DD-r2SCAN + one-dimensional multiphonon theory with HSE06 coupling predicts that the carbon-vacancy pair (CAl–VO) in α-alumina (μ_tot(q = +1) = 0 μB, μ_tot(q = 0) = 1 μB, q = 0 in a metastable atomic configuration) (remark: one charge is never the lowest (negative U); from an extrapolated curve; other routes probably dominate; depends on where the coupling is taken; such values missed their lab check badly, and real capture can be far faster) has a direct multiphonon capture cross-section at 300 K (electron capture at charge +1) of 3.2e-22 cm².
HSE06 gives the iron interstitial (Fe_i) in gallium arsenide (GaAs) (charge +2, spin 2, about C3v symmetry, nucleus: As with 1 Fe at 2.48 Å and 4 Ga at 2.51 to 2.55 Å, 2.48 Å from the atom with the most spin, mean of 3 alike) (remark: the isotropic part lacks core polarization; in a test radical the isotropic part was over 25% off the all-electron value) a principal ⁷⁵As hyperfine value (smallest in size) of 0.94 MHz, a principal ⁷⁵As hyperfine value (middle in size) of 7.47 MHz and a principal ⁷⁵As hyperfine value (largest in size) of 18.1 MHz.
ωB97M-V/SMD//B3LYP-D4 with 12 explicit outer waters and a learned potential's vibrations predicts that the aqueous conversion of [Ta(C5H9NO2)(OH)5] (octahedral, singlet, ligand bound by 1 carboxyl O, protonated at amine N) to [Ta(C5H8NO2)(OH)4] (octahedral, singlet, ligand bound by 1 amine N and 1 carboxyl O) (balanced by liquid water; ligand, in any protonation state: L-prolinate) (remark: not checked against measurements; unsure by about 10 kJ/mol) has a standard Gibbs energy change at 25 °C of 3.0 kJ/mol.
r2SCAN predicts that an O vacancy with added F near the interface of SiO2 on the polar faces of 4H-SiC (2.6 Å into the amorphous SiO2 from interface 1, the Si face (0001) of 4H-SiC against SiO2) (remark: one site in one model; the passivant doesn't stay bonded at the defect; not checked against measurements) has a binding energy (positive if bound) relative to a free F atom (Fermi level at the CBM of 4H-SiC) of 5.73 eV.
DD-PBE0 on HSE06 geometries predicts that Ti on Hf's site in HfO2 (Pca21) (charge -2, spin 1, about C1 symmetry, nucleus: O with 3 Hf at 2.03 to 2.14 Å, 3.55 Å from the atom with the most spin) (remark: the electron may be partly the host's own) has an isotropic ¹⁷O hyperfine coupling a of -2.69 MHz, an axial ¹⁷O hyperfine coupling b (A∥ = a + 2b) of -0.62 MHz, a quadrupole coupling eQVzz/h of ¹⁷O of 1.55 MHz and a net spin on the atom (in its Voronoi cell) of 0.013 electrons.
RPBE-D3(0) on r2SCAN+rVV10 geometries predicts that one nitrogen atom on free-standing monolayer hexagonal BN with a 21.8° tilt boundary made of pentagons and heptagons, with B–B bonds (relaxed defect has inequivalent sides, one taken as the top) (remark: r2SCAN+rVV10 missed the one such barrier measured; bonds of the sheet break open; changing places with one of the sheet's atoms may be far easier; partly strain, at r2SCAN+rVV10's lattice constant) has an energy relative to the free atom (at the transition state for passing through) of -1.59 eV, an energy relative to ½ N2 (at the transition state for passing through) of 3.44 eV and an energy relative to an adatom on the pristine sheet (at the transition state for passing through) of -1.17 eV.
HSE06 on r2SCAN+rVV10 geometries predicts that Y–Ti co-doped polar o-phase HfO2 (Pca2_1) with Y on 12.5% and Ti on 6.25% of cation sites, compensated by vacancies on 3.12% of O sites (cell relaxed to zero stress, single Hf26Y4Ti2O62 SQS, all units switched together via the tetragonal structure) (remark: not checked against measurements; the polar phase is strongly distorted; the tetragonal structure is distorted; the reversed state isn't stable) has a barrier to reach the tetragonal phase of 37.5 meV per formula unit.
r2SCAN+rVV10 predicts that antipolar orthorhombic (Pbca) HfO2 with Al on 9.38% of the cation sites and V on 9.38% of the cation sites (stress-free, one quasi-random Hf26Al3V3O64 cell) (remark: not checked against measurements) has a shortest edge of the pseudocubic cell of 4.941 Å, a middle edge of the pseudocubic cell of 5.025 Å and a longest edge of the pseudocubic cell of 5.176 Å.
B2GP-PLYP-D3(BJ)//ωB97X-D3(BJ) gives the gas-phase dissociative electron attachment e⁻ + Mg(EtCp)F → Mg(EtCp) + F⁻ (remark: not checked against measurements) a thermochemical threshold energy at 0 K of 2.71 eV.
G0W0@ωB97X-D3(BJ)//ωB97X-D3(BJ) gives gaseous Mo(OMe) (name: methoxomolybdenum) (remark: not checked against measurements) a binding energy of occupied level 7 (counted from the highest, with levels of like energy grouped) of 10.8 eV, a binding energy of occupied level 8 (counted from the highest, with levels of like energy grouped) of 14.4 eV, a binding energy of occupied level 9 (counted from the highest, with levels of like energy grouped) of 15.0 eV, a binding energy of occupied level 10 (counted from the highest, with levels of like energy grouped) of 15.1 eV, a binding energy of occupied level 11 (counted from the highest, with levels of like energy grouped) of 21.5 eV and a binding energy of occupied level 12 (counted from the highest, with levels of like energy grouped) of 29.5 eV.
HSE06 predicts that the carbon-magnesium pair (CSi–MgSi) in 4H-silicon carbide (#186) (most stable configuration of each charge state) (remark: the spin is unsure; its two charges lie on unlike sites or axes; not checked against measurements) has a transition level above valence band (0/-1) of 0.79 eV, a pressure coefficient of the transition level's height above the valence band (0/-1) of -32 meV/GPa and a pressure coefficient of the transition level's depth below the conduction band (0/-1) of 35 meV/GPa.
HSE06 ΔSCF predicts that an O atom (bonded to 2 Si at 1.60 to 1.63 Å with an angle of 133°; 3.3 Å from the defect's centre; 1.3 Å into the amorphous SiO2 from the interface) at a Ge dangling bond (backed by three Si) (charge 0; spin moment 1 μB; 0.6 Å into the Si0.75Ge0.25 from the interface) in a stack of SiO2 on the (001) surface of relaxed Si0.75Ge0.25 (remark: atoms' shifts narrowly missed their lab check; one small model of the interface; the alloy is an ordered stand-in; the mean of any spin-split line) has a core-level O 1s binding-energy shift (relative to the mean line inside the amorphous SiO2 without the defect) of -0.92 eV.
r2SCAN+rVV10 on rev-vdW-DF2 geometries gives an ordered monolayer of the phosphonic acid C11H25O4P (R-PO(OH)2 → RPO3H* + ½ H2, R = 11-hydroxyundecyl) on clean Au(111) (coverage 3.92 molecules nm⁻², 2 per surface cell) (remark: not checked against measurements; without the herringbone reconstruction) a reaction energy per molecule (from the uncoated surface and the gas, negative if favourable) of -1.47 eV and a work function of the uncoated surface of 5.30 eV.
r2SCAN+rVV10 predicts that interstitial O near the interface of amorphous HfO2 on monolayer WSe2 (0.1 Å into the monolayer WSe2 from interface 1, bonded to 1 Hf + 1 Se at charge 0, bonded to 3 Hf at charge -2) (remark: one site in one model; a metastable level in HSE06; includes a wider rearrangement of the stack; not converged with the cell's size; the same calculation in HSE06 missed its lab check) has a transition level above valence band of monolayer WSe2 (0/-1) of 0.38 eV.
HSE06 ΔSCF on r2SCAN geometries predicts that an O atom (neighbours Zn at 1.93 Å (which has 4 O), Zn at 1.94 Å (3 O), Zn at 2.15 Å (4 O), In at 2.22 Å (5 O); 2.66 Å from the defect) at an O vacancy holding one H (charge +1; as H on metal; the missing O was bonded to 1 In and 3 Zn; nearest metals In at 1.8 Å, Zn at 2.1 Å, Zn at 2.3 Å, Zn at 3.1 Å and Zn at 3.3 Å) in a-InZnO (In:Zn = 1:1) (remark: not checked against measurements; a learned potential made the glass; includes a lasting rearrangement of the glass; without the cell's charged background, about 0.2 eV higher per unit of positive charge) has a core-level O 1s binding-energy shift (relative to its element's mean in the defect-free film) of 0.14 eV.
r2SCAN gives an O atom (bonded to 3 Ga and 1 Zn; 3.48 Å from the defect) at interstitial H (charge +1; as a hydroxyl; nearest metals Ga at 2.5 Å, Ga at 2.6 Å, Ga at 2.7 Å, Zn at 2.9 Å and Ga at 2.9 Å) in a-GaZnO (Ga:Zn = 2:1) (remark: not checked against measurements; a learned potential made the glass; includes a lasting rearrangement of the glass; without the cell's charged background, about 0.2 eV higher per unit of positive charge; with the core hole its sign may differ) an initial-state O 1s binding-energy shift (relative to its element's mean in the defect-free film) of 0.17 eV and an initial-state O 1s binding-energy shift (relative to the same atom without the defect) of -0.08 eV.
r2SCAN+rVV10 predicts that the band of the O-H stretch of hydrogen-bonded OH bonded to Si (one mode per cell) at the reacting site after the step O-Hf(C5H5)(NMe2)(OH)* + H2O → O-Hf(C5H5)(OH)2* + HNMe2 (earlier: HfCp(NMe2)3 binds at O-H and loses NMe2 as HNMe2, then H2O replaces the grafted group's NMe2 with OH, releasing HNMe2) on (101)-oriented alpha-cristobalite SiO2 with 4.9 Q3 Si-OH surface sites per nm² (cell area 1.6 nm²) (remark: such values missed their lab check in r2SCAN+rVV10; the product may have lower forms) has a harmonic wavenumber of 3374 cm-1 and a harmonic wavenumber with D in place of H of 2463 cm-1.
LAK with a full core hole on r2SCAN geometries gives a random O atom in amorphous InGaZnO4 cooled from the melt at 3 K/ps (defect-free) (remark: such values missed their lab check; a learned potential made the glass) an onset of the O K-edge absorption (where the cross-section reaches 0.25 Mb, with 1 eV broadening, calibrated to ZnO's measured peak, mean over the 3 sites where it's bonded to 1 Ga and 3 Zn) of 532.27 eV, an onset of the O K-edge absorption (where the cross-section reaches 0.25 Mb, with 1 eV broadening, calibrated to ZnO's measured peak, mean over the 5 sites where it's bonded to 2 In and 1 Ga) of 531.74 eV, an onset of the O K-edge absorption (where the cross-section reaches 0.25 Mb, with 1 eV broadening, calibrated to ZnO's measured peak, mean over the 5 sites where it's bonded to 2 In, 1 Ga and 1 Zn) of 532.13 eV, an onset of the O K-edge absorption (where the cross-section reaches 0.25 Mb, with 1 eV broadening, calibrated to ZnO's measured peak, mean over the 3 sites where it's bonded to 2 In and 2 Zn) of 531.61 eV and an onset of the O K-edge absorption (where the cross-section reaches 0.25 Mb, with 1 eV broadening, calibrated to ZnO's measured peak, mean over the 3 sites where it's bonded to 3 In and 1 Zn) of 531.52 eV.
rev-vdW-DF2 predicts that inward diffusion of B at the Al-terminated NiAl(100) surface (1.5 B atoms/nm², from its most stable site on the surface to that up to 2.15 Å deep) (remark: not checked against measurements; the saddle leads to a state with a displaced host atom) has an overall barrier (without zero-point energy) of 2.16 eV, a zero-point correction to the barrier of -0.03 eV and a rate prefactor (300 °C) of 8.1e+12 s⁻¹.
r2SCAN+rVV10 predicts that the short-circuited MoN/wz-ZnO/MoN heterostructure (N-terminated electrodes, all layers (0001)-oriented) (single-domain film of 8 cation layers, abrupt interfaces, NiAs-type MoN coherently strained to the film) (remark: not checked against measurements; an electrode reconstructed; carriers spilled into the film in r2SCAN+rVV10, so barriers and fields reflect a pinned band edge, not the interface) has an out-of-plane zero-field polarization of the structure in the film's middle (counted from the layered hexagonal structure) of 82.5 μC/cm² and an electric displacement field in the film's middle of 81.3 μC/cm².
rev-vdW-DF2 predicts that MoBr4 adsorbed on (112)-oriented, Si-terminated tetragonal MoSi2 after prior adsorption of 6.5 Br atoms/nm² (surface cell area 1.24 nm²) (remark: the surface itself rearranges; the layer has a lower arrangement that the search missed) has a net Bader charge on the adsorbate of 0.05 e, a work function change on adsorption of -0.16 eV and a highest harmonic wavenumber of the adsorbate of 312 cm-1.
harmonic transition-state theory on r2SCAN+rVV10//rev-vdW-DF2 gives the reaction Si3H8* → SiH3SiH2SiH2* + H* on Ru/Si-terminated CsCl-type RuSi(110) precovered with 12.3 F per nm² (0.97 nm² cell) (remark: the same calculation in rev-vdW-DF2 missed its lab check on clean surfaces' barriers; the surface itself rearranges; the layer rearranges into a lower form than its reference; an adsorbed state may be short-lived; it may split as it lands; the layer has a lower arrangement that the search missed; counts from the reactant's rearranged layer; may include a further rebuilding of the surface) a log10 of the forward rate constant in s⁻¹ (200 °C) of 8.5, a log10 of the forward rate constant in s⁻¹ (300 °C) of 9.3 and a log10 of the forward rate constant in s⁻¹ (400 °C) of 9.8.
PBEsol gives cubic indium arsenide (InAs) (#216) (under [100] uniaxial compressive stress) a true compressive stress (at 24% compressive strain) of 4.44 GPa.
HSE06 gives interstitial H in amorphous In-Si oxide (In:Si = 5:1) (Fermi level at the conduction band minimum, against ½H2) (remark: a learned potential made the glass; not checked against measurements) a standard deviation over sites of the formation energy (charge +1) of 0.28 eV and a standard deviation over sites of the formation energy (charge -1, counting only the hydride at -1) of 0.23 eV.